Computed values

GGA-PBEsol gives quaternary Heusler MnCoNiSn [F$\bar{4}$3m, cubic] (biaxially strained by +1% in the (001) plane) a volume of 13.1 Å³/atom.
LDA gives tetragonal Ge$_2$C [I4$_1$/amd, tetragonal] a density of states within about 0.2 eV of the Fermi level of 0.143 states/eV per atom.
HSE gives cubic Laves phase TiCr$_2$ (-0.5% uniaxial deformation along [111]) (remark: without LO-TO splitting) a highest zone-center phonon frequency of 411 cm-1.
PBEsol+DMFT gives MoSi5C6 [P3m1] a largest lasting moment of a d shell in the paramagnet of 0.161 μB, a largest instantaneous moment of a d shell of 1.750 μB and a mass enhancement of the quasiparticles of 1.128.
HSE predicts that FeMn4 [I4/m] (remark: not the ground state; doubtful) has a density of states within about 0.2 eV of the Fermi level of 0.706 states/eV per atom.
LDA predicts that AuZrPO5 [C2/c] (remark: doubtful: it includes the strain energy of another functional's geometry) has a formation energy of -2.46 eV/atom.
r²SCAN predicts that orthorhombic Na$_2$GeBr$_4$ [Cmmm, orthorhombic] (lattice fixed to that of Na$_2$SnBr$_4$) has a computed band gap of 2.85 eV.
SOGGA gives tetragonal WMoRu$_2$ [P4/mmm, tetragonal] a bulk modulus of 326 GPa.
PET-MAD-S 1.6 (machine-learned potential) predicts that Sr4SeS2Te [Pmmm] has a formation energy of -2.32 eV/atom.
r²SCAN predicts that Y3ScO6 [R-3] (+2% uniaxial strain along [11-20], other dimensions held) has a static dielectric constant of 13.8.
HSE12s predicts that CaLaRu2Sn2 [P4mm] (+3% biaxial strain in the (001) plane) has a computed band gap of 0.00 eV.
GGA-PBEsol gives tetragonal TiZnBi [I4/mmm, tetragonal] a volume of 19.8 Å³/atom.
GGA-PBEsol predicts that orthorhombic Au$_2$ZnSiS$_4$ [Pmn2$_1$, orthorhombic] (-3.6% biaxial (001) strain at constant perpendicular cell length) has an energy relative to the unstrained cell of 20.01 meV/atom and a mean in-plane stress, positive in tension of -5.313 GPa.
BEEF-vdW predicts that ZrVIr [Imma] has a density of states within about 0.2 eV of the Fermi level of 0.790 states/eV per atom.
r²SCAN predicts that monoclinic MgTa$_2$S$_6$ [C2/m, monoclinic] has an elastic Debye temperature of 164.5 K.
HSE predicts that zinc-blende BP [F-43m] (+3% shear strain between [110] and [001]) has a mean distance to the nearest neighbour of 1.941 Å, a shortest distance from B to its first shell of neighbours of 1.941 Å and a longest distance from B to its first shell of neighbours of 1.978 Å.
GGA-PBEsol predicts that monoclinic Al$_4$AsSbBi$_2$ [P2/m, monoclinic] (P = 1.5 GPa) has a lowest optical phonon at the zone centre (negative if imaginary) of -33.44 cm⁻¹.
r²SCAN+SOC gives Hf2Mo3VC6 [P3m1] a formation energy of -0.42 eV/atom.
OFR2 gives MgCdVO4 [Cm] (remark: doubtful) a hole mass (harmonic mean over directions) of 4.369 m_e.
PBE0 gives monoclinic Cu$_2$NiSiO$_4$ [P2/m, monoclinic] (-0.8% uniaxial deformation along [001]) (remark: without LO-TO splitting) a highest zone-center phonon frequency of 814 cm-1.
r²SCAN+D4 gives tetragonal Cs$_5$AuO$_2$Se [P4/mmm, tetragonal] a static dielectric constant of 10.9.
r²SCAN+rVV10 gives orthorhombic Mg$_3$Y$_6$Cu$_2$Ni [Cmmm, orthorhombic] (+1% biaxial (010) strain at constant perpendicular cell length) a density of states within about 0.4 eV of the Fermi level of 0.702 states/eV per atom, an energy relative to the unstrained cell of 1.711 meV/atom and a mean in-plane stress, positive in tension of 1.139 GPa.
r²SCAN predicts that hexagonal AuPd [P$\bar{6}$m2, hexagonal] has an elastic Debye temperature of 218.4 K.
RPA@r²SCAN predicts that trigonal BiSbSSe$_2$ [P3m1, trigonal] has a formation energy of -0.34 eV/atom.
r²SCAN predicts that orthorhombic Ge$_7$C$_3$ [Imm2, orthorhombic] has a volume of 15.8 Å³/atom.
GGA-PBEsol gives tetragonal LuMnNiGe$_2$ [I$\bar{4}$m2, tetragonal] a density of 9.373 g/cm³, a mean distance to the nearest neighbour of 2.477 Å, a mean distance from Mn to its 4 nearest neighbours of 2.346 Å and a mean distance from Ni to its 4 nearest neighbours of 2.346 Å.
r²SCAN gives tetragonal Rb$_2$CdF$_4$ [I4/mmm, tetragonal] (+1.6% biaxial (001) strain at constant perpendicular cell length) an energy relative to the unstrained cell of 3.018 meV/atom and a mean in-plane stress, positive in tension of 1.494 GPa.
GGA-PBEsol predicts that rhombohedral Sn$_3$GeSi$_6$ [R3m, rhombohedral] has a shear modulus (Hill average) of 37.99 GPa, a Young's modulus (Hill average) of 95.84 GPa, an elastic constant C11 of 115.8 GPa, an elastic constant C12 of 44.15 GPa, an elastic constant C13 of 35.32 GPa and an elastic constant C33 of 142.8 GPa.
r²SCAN+SOC predicts that tetragonal In$_2$Ga$_2$AsSb$_3$ [P$\bar{4}$m2, tetragonal] has a formation energy of -0.26 eV/atom.
GGA-PBEsol predicts that tetragonal tungsten digermanide [I4/mmm, tetragonal] (+2% biaxial (001) strain at constant perpendicular cell length) (remark: without LO-TO splitting) has a highest zone-center phonon frequency of 262 cm-1.
SevenNet-0 (machine-learned potential) gives Y3Zn2Ga [P4/mmm] a shear modulus (Hill average) of 19.30 GPa, a Young's modulus (Hill average) of 52.54 GPa, an elastic constant C11 of 87.13 GPa, an elastic constant C12 of 51.44 GPa, an elastic constant C13 of 50.99 GPa and an elastic constant C33 of 86.72 GPa.
SevenNet-0 (machine-learned potential) predicts that antiperovskite Gd$_3$AlC (biaxially strained by -1.2% in the (001) plane) has a lowest optical phonon at the zone centre (negative if imaginary) of 54.66 cm⁻¹.